Simulation summary

## L12-ordered Pt3Co, +1% [001] uniaxial strain, lateral dimensions fixed
PET-OMat-S (machine-learned potential) results
total energy per atom referenced to zero strain: 1.271 meV atom⁻¹
uniaxial stress (+ tensile, − compressive): 2.777 GPa

## ZnCd2SSe2 [Cmc2_1, #36]
r2SCAN+rVV10 results
remark: doubtful: it includes the strain energy of another functional's geometry
enthalpy of formation: -0.79 eV per atom